Calculated properties

compound, symmetry, system, method, remark, result
gallium monoarsenide, F4̄3m, "S substituting for As at the Ga core of the Lomer edge dislocation, Burgers vector 1/2⟨110⟩, line along ⟨110⟩, glide plane (001), core structure: 5/7 ring, one defect per 16.0 Å of line", r2SCAN meta-GGA, "this method missed its lab check in Si; the clean dislocation would itself be charged; includes the potential of a charged line, which depends on the cell; the crystal between the cell's cores is strongly sheared", "defect–dislocation binding energy for q = +1, positive for attraction 1.07 eV"
elemental silicon, Fd3̄m, "V_Si at the 90° perfect (Lomer) dislocation, Burgers vector 1/2⟨110⟩, line along ⟨110⟩, glide plane (001), core structure: 5/7 ring, one defect per 15.4 Å of line", r2SCAN meta-GGA, this method missed its lab check; the crystal between the cell's cores is strongly sheared, "defect–dislocation binding energy for q = 0, positive for attraction 2.09 eV"
carborundum, P6₃mc, "Ni_Si at a 90° Si-core Shockley partial on the (0001) basal plane, 4H polytype, Burgers vector 1/3⟨1-100⟩, line along ⟨11-20⟩, glide plane (0001), core structure: glide set, with the double-period reconstruction, one defect per 12.3 Å of line", dielectric-dependent r²SCAN hybrid on r²SCAN geometries, the same calculation in r2SCAN missed its lab check in Si, "defect–dislocation binding energy for q = -1, positive for attraction 1.87 eV"